Computed values

Within DFT-r2SCAN, Ni2Ti4C (Fd-3m) is found to have a modulus of rigidity (G) of 90 GPa and a Young's modulus E of 233 GPa.
Co7Si (Im-3m) was studied in DFT-r2SCAN, where its bulk elastic modulus equals 206 GPa.
chalcopyrite SnCdSb2 was studied in r2SCAN+rVV10, where its mean atomic volume equals 34.4 Å³ per atom.
Within DFT-r2SCAN, the (11-23) surface of breithauptite (NiSb) (P63/mmc) (no spin) is found to have a specific surface energy of 0.97 J m-2.
CuZn3Fe8O16 (P-4m2) was studied in r2SCAN+U, where its maximum on-site magnetic moment equals 4.00 Bohr magnetons, its μ_0M_s equals 0.00 T and its min(E_non-FM) − EFM equals -8 meV per magnetic atom.
Within DFT-r2SCAN, Sn2Al2O5 (P2/c) is found to have a ρ of 5.02 g/cc, an energy relative to competing phases of 47 meV/atom and a cohesive energy (E_coh) of 5.52 eV per atom.
Within r2SCAN+rVV10, ZrAs2O5 (C2/m) is found to have a mean atomic volume of 12.4 Å³ per atom.
ScFe4Ga8 (I4/mmm) was studied in DFT-r2SCAN, where its enthalpy of formation equals -0.22 eV per atom.
Within r2SCAN+rVV10, Li2CaF4 (I422) is found to have a net magnetization of 0.00 Bohr magnetons per atom.
SrZn2AsP (P3m1) was studied in DFT-r2SCAN, where its mean atomic volume equals 21.4 Å³ per atom.
Within r2SCAN+U, WVO4 (I4_1md) is found to have a mean atomic volume of 10.9 Å³ per atom.
Within r2SCAN+U, Sr3CaFe2Re2O11 (P4/mmm) is found to have a ρ of 6.81 g/cc, an energy relative to competing phases of 71 meV/atom and a total density of states (TDOS) at EF of 0.45 per eV per atom.
Within DFT-r2SCAN, the (221) surface of Mn2CoBe (P42/mnm) is found to have a specific surface energy of 2.10 J m-2.
Within DFT-r2SCAN, Ti2GaSi (P21) is found to have a ρ of 5.19 g/cc, an energy relative to competing phases of 14 meV/atom, a cohesive energy (E_coh) of 4.89 eV per atom and a total density of states (TDOS) at EF of 0.48 per eV per atom.
Co2CrGe (P63/mmc) was studied in DFT-r2SCAN, where its net magnetization equals 0.00 Bohr magnetons per atom.
Cu6AsP2 (P-3m1) was studied in r2SCAN+rVV10, where its mean atomic volume equals 13.8 Å³ per atom.
Within r2SCAN+rVV10, GaSn3As5 (P222) is found to have a mean atomic volume of 26.4 Å³ per atom.
Li2MgC2O6 (R-3) was studied in DFT-HSE06, where its calculated smallest valence-to-conduction band separation at the same k-point equals 7.34 eV.
Within r2SCAN+DMFT at 600 K with a fixed double counting, BiCrTb3Nd3Te (P-6) (double counting: fixed, bands: r2scan, kelvin: 600) (remark: 4f levels left out) is found to have a magnetic-ion character at the poorer band edge in DMFT, set to 0 if gapless or if a wide band determines the gap of 0.00 %.
Bi2In4BaNa2Sb2 (R-3m) was studied in r2SCAN+rVV10, where its ρ equals 5.79 g/cc, its energy relative to competing phases equals 32 meV/atom, its cohesive energy (E_coh) equals 2.77 eV per atom and its total density of states (TDOS) at EF equals 0.01 per eV per atom.
Within r2SCAN+rVV10, NaGaSn7 (P3m1) is found to have a ρ of 5.53 g/cc, an energy relative to competing phases of 22 meV/atom, a cohesive energy (E_coh) of 3.23 eV per atom and a total density of states (TDOS) at EF of 0.03 per eV per atom.
VTaLaBaO6 (P1) (double counting: following, kelvin: 600) was studied in r2SCAN+DMFT at 600 K, where its magnetic-ion character at the poorer band edge in DMFT, set to 0 if gapless or if a wide band determines the gap equals 4 %.
Within DFT-r2SCAN, Sc2Ge (Pmma) is found to have a ρ of 4.33 g/cc, an energy relative to competing phases of 29 meV/atom, a cohesive energy (E_coh) of 4.77 eV per atom and a total density of states (TDOS) at EF of 0.61 per eV per atom.
Within HSE06+D3, CoHfS3 (P-3m1) is found to have a calculated smallest valence-to-conduction band separation at the same k-point of 1.43 eV and a ρ of 5.43 g/cc.
Within DFT-r2SCAN, AlFeSi (Cmce) is found to have a ρ of 4.51 g/cc, an energy relative to competing phases of 163 meV/atom, a cohesive energy (E_coh) of 4.42 eV per atom and a total density of states (TDOS) at EF of 0.34 per eV per atom.
Within PBEsol+DMFT at 600 K with a fixed double counting, paramagnetic, Y2NiRh4B4 (Fmmm) is found to have a gap in the paramagnetic DMFT spectral function of 0.0 eV, a DMFT mass enhancement of 1.08, a DMFT electronic specific heat coefficient per formula unit of 11.4 mJ/(mol K²), a largest instantaneous local magnetic moment along one axis from DMFT of 1.26 Bohr magnetons and a largest dynamically screened local magnetic moment along a single axis in the paramagnetic phase (DMFT) of 0.06 Bohr magnetons.
BaGa4 (I4/mmm) was studied in DFT-r2SCAN, where its calculated bandgap energy equals 0.00 eV.
HfGaScO5 (Cmc2_1) was studied in DFT-r2SCAN, where its net magnetization equals 0.00 Bohr magnetons per atom.
YNb3O6 (C2/m) was studied in DFT-r2SCAN, where its net magnetization equals 0.00 Bohr magnetons per atom.
Ga3PdV4 (P-4m2) was studied in DFT-PBEsol, where its bulk elastic modulus equals 163 GPa.
Within DFT-r2SCAN, Hf3MoN6 (P-62m) is found to have an enthalpy of formation of -1.20 eV per atom.
Sn3UPm (Immm) was studied in DFT-r2SCAN, where its mean atomic volume equals 27.7 Å³ per atom.